Simulation summary

pre-reaction complex for the gas-phase abstraction reaction RuF5 + CH3 → RuF4 + CH3F, quintet / PBE0-D3(BJ)//ωB97X-D3(BJ) (remark: not checked against measurements) / enthalpy at 298 K relative to the separated reactants: -92.1 kJ/mol
gas-phase transition state for the protolysis MoOCl3 + CH3CH(CH3)OH → MoO(CH3CH(CH3)O)Cl2 + HCl, doublet PES / ωB97X-D3(BJ) / Mo-Cl distance (breaking bond): 2.63 Å / Mo-Cl Mayer bond order (breaking bond): 0.47 / H-O distance (breaking bond): 1.54 Å / H-O Mayer bond order (breaking bond): 0.13 / Mo-O distance (forming bond): 1.93 Å / Mo-O Mayer bond order (forming bond): 0.73